Computed values

r2SCAN+rVV10 gives tetragonal MoO₂(101)/cubic BaF₂(111) a shortest distance across the interface of 2.06 Å and an interfacial dipole of 0.928 eV.

r2SCAN+rVV10 gives cubic LaZn(110)/cubic SrO(100), coincidence cell 2 a shortest distance across the interface of 2.53 Å and an interfacial dipole of 2.67 eV.

r2SCAN+rVV10 gives α-Ti₃AlC₂(0001)/B3 AlSb(100) a shortest distance across the interface of 2.67 Å and an interfacial dipole of 0.440 eV.

r2SCAN+rVV10 gives hexagonal Ti(0001)/zinc-blende BN(110) a shortest distance across the interface of 1.95 Å and an interfacial dipole of -0.698 eV.

r2SCAN+rVV10 predicts that cubic TiW(100) [bcc (100)]/tetragonal Ba₂SnO₄(001) has a shortest distance across the interface of 1.89 Å and an interfacial dipole of 3.17 eV.

r2SCAN+rVV10 predicts that hexagonal LiPd(101̄1)/orthorhombic AlGaN₂(010) [wurtzite (10-10)] has a shortest distance across the interface of 1.95 Å and an interfacial dipole of -0.936 eV.

r2SCAN+rVV10 predicts that Fm-3m InTe(100) on P42/nmc ZrO2(100), fit 3 has a shortest distance across the interface of 2.14 Å and an interfacial dipole of 1.36 eV.

r2SCAN+rVV10 predicts that trigonal Ti₆O(0001)/β-Li₃Sb(110), coincidence cell 2 has a shortest distance across the interface of 2.72 Å and an interfacial dipole of 0.965 eV.

r2SCAN+rVV10 predicts that Fm-3m Co2FeSi(111) on R-3m CdCl2(0001) has a shortest distance across the interface of 2.42 Å and an interfacial dipole of -0.0103 eV.

r2SCAN+rVV10 predicts that face-centered cubic Pt(110)/cubic SiGe(110), coincidence cell 2 has a shortest distance across the interface of 2.28 Å and an interfacial dipole of 0.432 eV.

r2SCAN+rVV10 predicts that trigonal SiTe₂(0001)/hexagonal BN(0001), coincidence cell 2 has a shortest distance across the interface of 3.66 Å and an interfacial dipole of 0.263 eV.

r2SCAN+rVV10 predicts that hexagonal Hf₃Al₃C₅(0001)/rhombohedral CuInO₂(112̄0) has a shortest distance across the interface of 1.75 Å and an interfacial dipole of -0.251 eV.

r2SCAN+rVV10 gives rutile-type IrO₂(100)/trirutile-type MgTa₂O₆(100) a shortest distance across the interface of 1.92 Å and an interfacial dipole of -0.239 eV.

r2SCAN+rVV10 gives P63/mmc Zr3Al3C5(0001) on F-43m AlSb(111)B a shortest distance across the interface of 2.26 Å and an interfacial dipole of -1.06 eV.

r2SCAN+rVV10 gives cubic ScS(100)/cubic SrO(100) a shortest distance across the interface of 2.35 Å and an interfacial dipole of 2.80 eV.

r2SCAN+rVV10 gives hexagonal Pm(0001)/hexagonal BeO(112̄0) a shortest distance across the interface of 2.39 Å and an interfacial dipole of 0.206 eV.